crystal  space group  system  method  remark  result
tetragonal MoGe2  -  +1.6% uniaxial strain along [110], other dimensions held  rSCAN  -  N(E) within ~0.2 eV of EF 0.158 states/eV per atom; average Fermi velocity 4.046 10⁵ m/s
β-ZrSi  -  -  r2SCAN-L  -  N(E) within ~0.2 eV of EF 0.271 states/eV per atom; average Fermi velocity 4.762 10⁵ m/s
1T-SiTe2  No. 164  -3% uniaxial strain along [11-20]  DFT (LDA)  -  N(E) within ~0.2 eV of EF 0.444 states/eV per atom; average Fermi velocity 5.569 10⁵ m/s
orthorhombic ordered WSi1.5Ge0.5  No. 38  -  DFT-PBEsol  -  N(E) within ~0.2 eV of EF 0.333 states/eV per atom
monoclinic Zr2TaC2  No. 15  -  hybrid DFT (HSE06)  -  N(E) within ~0.2 eV of EF 0.277 states/eV per atom; Voigt–Reuss–Hill shear modulus 140.6 GPa; E_Hill 340.9 GPa; isotropic Poisson ratio (VRH) 0.212; polycrystalline P-wave velocity 6.616 km s⁻¹; shear sound speed (polycrystalline) 3.999 km s⁻¹
orthorhombic ZrTaAu8  No. 65  -  DFT (LDA)  -  N(E) within ~0.2 eV of EF 0.480 states/eV per atom
rhombohedral Li2CaAg2As2  No. 166  -  DFT (LDA)  -  N(E) within ~0.2 eV of EF 0.116 states/eV per atom
tetragonal InMnRh2  No. 123  -  r2SCAN+SOC  -  N(E) within ~0.2 eV of EF 0.448 states/eV per atom; maximum spin magnetic moment on a single atom 4.025 μ_B; magnitude of the largest atomic orbital magnetic moment 0.013 μ_B
orthorhombic V3Al  No. 63  -  DFT (r2SCAN)  -  N(E) within ~0.2 eV of EF 0.653 states/eV per atom; ΔE relative to P63/mmc -100.0 meV atom⁻¹
tetragonal Nb2Al  No. 139  -  DFT (LDA)  -  N(E) within ~0.2 eV of EF 1.064 states/eV per atom; average Fermi velocity 2.787 10⁵ m/s
NbMo6  R-3m  -  DFT (r2SCAN)  -  N(E) within ~0.2 eV of EF 0.488 states/eV per atom
orthorhombic TiNiSi2  No. 63  -  r2SCAN+rVV10  -  N(E) within ~0.2 eV of EF 0.257 states/eV per atom
stannite BeCu2SnSe4  -  on the lattice of BeCu2GeSe4  DFT-PBEsol  -  N(E) within ~0.2 eV of EF 0.075 states/eV per atom
rhombohedral ordered Si2.5Ge1.5C  No. 160  +6.75% shear strain between [11-20] and [1-100]  AM05  -  N(E) within ~0.2 eV of EF 0.149 states/eV per atom
trigonal PdCo2PtSn2  No. 156  on the lattice of PdCo2PtGe2  HSE12s  -  N(E) within ~0.2 eV of EF 0.529 states/eV per atom
GeSi7C2  Imm2  at 3 GPa  DFT-PBEsol  -  N(E) within ~0.2 eV of EF 0.231 states/eV per atom
Mg4Au3Pb  R-3m  -  mBEEF  -  N(E) within ~0.2 eV of EF 0.304 states/eV per atom
tetragonal Sc2ZrAs3  No. 139  on the lattice of Sc2TiAs3  LAK  -  N(E) within ~0.2 eV of EF 0.258 states/eV per atom
In4BPAs4  Imm2  -  DFT-PBEsol  -  N(E) within ~0.2 eV of EF 0.096 states/eV per atom
orthorhombic Zr4Ti2TaBi  No. 38  -  SOGGA11  -  N(E) within ~0.2 eV of EF 1.201 states/eV per atom
trigonal SnW2Se4Te2  No. 156  -  rVV10  -  N(E) within ~0.2 eV of EF 0.247 states/eV per atom
ZrIrNiSn  R3m  -2.4% uniaxial strain along [11-20]  TASK  -  N(E) within ~0.2 eV of EF 0.599 states/eV per atom; average Fermi velocity 3.955 10⁵ m/s
rhombohedral Co5PdFe2  No. 160  -  DFT-PBEsol  -  N(E) within ~0.2 eV of EF 1.099 states/eV per atom; spin polarisation of the electronic states near the Fermi level -61.74 %; maximum spin magnetic moment on a single atom 2.670 μ_B
orthorhombic Ru2CoNi4  No. 44  -  DFT-PBEsol  -  N(E) within ~0.2 eV of EF 1.461 states/eV per atom; spin polarisation of the electronic states near the Fermi level -18.46 %; maximum spin magnetic moment on a single atom 1.132 μ_B
Sc2OS2  P4/nmm  +1.2% biaxial strain in the (001) plane  TM  -  N(E) within ~0.2 eV of EF 0.184 states/eV per atom; strain-induced change in total energy 2.823 meV atom⁻¹; avg. in-plane stress (+ = tension) 2.554 GPa
monoclinic Cu2In3Sb2  No. 12  -  hybrid DFT (HSE06)  -  N(E) within ~0.2 eV of EF 0.339 states/eV per atom
HfGaIr2  Fm-3m  -  r2SCAN+rVV10  -  N(E) within ~0.2 eV of EF 0.987 states/eV per atom; average Fermi velocity 2.741 10⁵ m/s
GeBi2Se2Te2  R-3m  at 6 GPa  DFT (LDA)  doubtful  N(E) within ~0.2 eV of EF 0.374 states/eV per atom
tetragonal S  No. 139  at 1 GPa  rVV10  -  N(E) within ~0.2 eV of EF 0.349 states/eV per atom; average Fermi velocity 8.255 10⁵ m/s
monoclinic Mn3AlTe6  No. 6  at 1.5 GPa  DFT (r2SCAN)  -  N(E) within ~0.2 eV of EF 0.500 states/eV per atom; spin polarisation of the electronic states near the Fermi level 29.65 %; maximum spin magnetic moment on a single atom 3.804 μ_B
FeV2Si2  P4/mbm  -  r2SCAN+rVV10  -  N(E) within ~0.2 eV of EF 0.785 states/eV per atom; spin polarisation of the electronic states near the Fermi level 17.38 %; maximum spin magnetic moment on a single atom 2.246 μ_B
hexagonal CaAuSb  No. 186  +0.8% biaxial strain in the (10-10) plane  rVV10  -  N(E) within ~0.2 eV of EF 0.097 states/eV per atom